Computed values

Task: estimate the r2SCAN+U result for PbCu2(TeO3)2Cl2 (space group P2_1).
Answer: EFG tensor eigenvalue Vzz for Pb -14.9 ×10²¹ V/m² and ηQ(Pb) 0.50

Q: What does r2SCAN meta-GGA give for LaRh2AsP (space group P4/nmm)?
A: The EFG tensor eigenvalue Vzz for La is 3.31 ×10²¹ V/m², the ηQ(La) is 0.00, the magnitude of the La quadrupole coupling constant is 16.5 MHz, the highest pure quadrupole resonance frequency of lanthanum is 3.53 MHz, the EFG tensor eigenvalue Vzz for As is -10.1 ×10²¹ V/m² and the ηQ(As) is 0.00.

Q: What does r2SCAN+rVV10 give for K2UZr2Se6 (space group C2/m)?
A: The EFG tensor eigenvalue Vzz for K is -1.63 ×10²¹ V/m², the ηQ(K) is 0.15, the magnitude of the K quadrupole coupling constant is 2.38 MHz, the highest pure quadrupole resonance frequency of potassium is 1.19 MHz, the EFG tensor eigenvalue Vzz for Zr is -1.75 ×10²¹ V/m² and the ηQ(Zr) is 0.06.

Task: estimate the r2SCAN meta-GGA result for GdRh3B2 (space group P6/mmm).
Answer: EFG tensor eigenvalue Vzz for B -0.21 ×10²¹ V/m², ηQ(B) 0.00, magnitude of the B quadrupole coupling constant 0.210 MHz and highest pure quadrupole resonance frequency of boron 0.105 MHz

Q: What does r2SCAN+rVV10 give for AuScSnTe3 (space group P2_1/m)?
A: The EFG tensor eigenvalue Vzz for Sc is 0.65 ×10²¹ V/m², the ηQ(Sc) is 0.06, the magnitude of the Sc quadrupole coupling constant is 3.46 MHz, the highest pure quadrupole resonance frequency of scandium is 0.740 MHz, the EFG tensor eigenvalue Vzz for Sn is 4.90 ×10²¹ V/m² and the ηQ(Sn) is 0.44.

Task: estimate the r2SCAN+rVV10 result for Rb3Y3ZrTe8 (space group R-3m).
Answer: EFG tensor eigenvalue Vzz for Zr -0.73 ×10²¹ V/m², ηQ(Zr) 0.00, magnitude of the Zr quadrupole coupling constant 3.09 MHz and highest pure quadrupole resonance frequency of zirconium 0.926 MHz

Task: estimate the r2SCAN meta-GGA result for Hf3NiIr2Ga2Al (space group Amm2).
Answer: EFG tensor eigenvalue Vzz for Ni 3.79 ×10²¹ V/m², ηQ(Ni) 0.44, magnitude of the Ni quadrupole coupling constant 14.8 MHz, highest pure quadrupole resonance frequency of nickel 7.65 MHz, EFG tensor eigenvalue Vzz for Ga 4.42 ×10²¹ V/m² and ηQ(Ga) 0.65

Q: What does r2SCAN meta-GGA give for MgSb2O2(PO4)2 (space group P1)?
A: The EFG tensor eigenvalue Vzz for Mg is 2.87 ×10²¹ V/m², the ηQ(Mg) is 0.96, the magnitude of the Mg quadrupole coupling constant is 13.8 MHz and the highest pure quadrupole resonance frequency of magnesium is 3.68 MHz.

Task: estimate the r2SCAN+rVV10 result for Tl3At2Br (space group Immm).
Answer: EFG tensor eigenvalue Vzz for At 2.95 ×10²¹ V/m², ηQ(At) 0.97, EFG tensor eigenvalue Vzz for Br 2.05 ×10²¹ V/m², ηQ(Br) 0.65, magnitude of the Br quadrupole coupling constant 15.3 MHz and highest pure quadrupole resonance frequency of bromine 8.18 MHz

Task: estimate the r2SCAN meta-GGA result for Ti2Sn (space group I4/mmm).
Answer: EFG tensor eigenvalue Vzz for Ti -0.55 ×10²¹ V/m², ηQ(Ti) 0.93, magnitude of the Ti quadrupole coupling constant 3.29 MHz, highest pure quadrupole resonance frequency of titanium 0.639 MHz, EFG tensor eigenvalue Vzz for Sn -6.93 ×10²¹ V/m² and ηQ(Sn) 0.40

Q: What does r2SCAN+rVV10 give for BaLaAsO (space group Pmc21)?
A: The EFG tensor eigenvalue Vzz for Ba is 17.8 ×10²¹ V/m², the ηQ(Ba) is 0.65, the magnitude of the Ba quadrupole coupling constant is 102 MHz, the highest pure quadrupole resonance frequency of barium is 54.3 MHz, the EFG tensor eigenvalue Vzz for La is -26.0 ×10²¹ V/m² and the ηQ(La) is 0.13.

Task: estimate the r2SCAN meta-GGA result for Pt4Zn3In (space group I4/mmm).
Answer: EFG tensor eigenvalue Vzz for In -6.83 ×10²¹ V/m², ηQ(In) 0.00, magnitude of the In quadrupole coupling constant 128 MHz and highest pure quadrupole resonance frequency of indium 21.3 MHz

Q: What does r2SCAN meta-GGA give for Ce3AsS5Cl2 (space group Cc)?
A: The EFG tensor eigenvalue Vzz for As is -16.7 ×10²¹ V/m², the ηQ(As) is 0.06, the magnitude of the As quadrupole coupling constant is 126 MHz and the highest pure quadrupole resonance frequency of arsenic is 63.0 MHz.

Task: estimate the r2SCAN+rVV10 result for C2H3N (space group P21/c).
Answer: EFG tensor eigenvalue Vzz for N -7.52 ×10²¹ V/m², ηQ(N) 0.02, magnitude of the N quadrupole coupling constant 3.71 MHz and highest pure quadrupole resonance frequency of nitrogen 2.80 MHz

Q: What does r2SCAN meta-GGA give for Ca2SiN2 (space group Cmce)?
A: The EFG tensor eigenvalue Vzz for Si is 7.32 ×10²¹ V/m² and the ηQ(Si) is 0.30.

Q: What does r2SCAN+U give for MgNiCm2O6 (space group R-3)?
A: The EFG tensor eigenvalue Vzz for Mg is 0.49 ×10²¹ V/m², the ηQ(Mg) is 0.00, the magnitude of the Mg quadrupole coupling constant is 2.34 MHz, the highest pure quadrupole resonance frequency of magnesium is 0.701 MHz, the EFG tensor eigenvalue Vzz for Ni is -0.58 ×10²¹ V/m² and the ηQ(Ni) is 0.00.